DFT results

Q: What does r²SCAN give for Sr₄Ta₂O₉ (space group No. 165)?
A: The elongation ratio of the Wulff shape is 1, the flatness of the Wulff construction is 1.39, the dominant facet family's share of the equilibrium crystal shape (ECS) area is 44 %, the average surface energy γ_avg of the Wulff particle is 0.82 J m-2, the E_form (5 nm NP) is -3.135 eV per atom and the {0001} Wulff area fraction is 33.8 %.

Task: estimate the HSE06 result for Tl₂MgSe₂ (space group No. 166).
Answer: theoretical E_g (direct) 1.58 eV

Task: estimate the r²SCAN result for the (112) surface of Pt5CdSi (space group P4/mmm).
Answer: vacuum work function 5.17 eV

Q: What does r2SCAN+rVV10 give for Ag₂HgGeTe₂Se₂ (space group No. 5)?
A: The cell volume per atom is 28.4 A^3/atom.